Simulation summary

Task: estimate the r2SCAN meta-GGA result for In4Sr [No. 12].
Answer: electronic density of states at the Fermi level N(E_F) 0.32 per eV per atom

Task: estimate the r2SCAN meta-GGA result for Ti5TaC4 [C2/m].
Answer: electronic density of states at the Fermi level N(E_F) 0.40 per eV per atom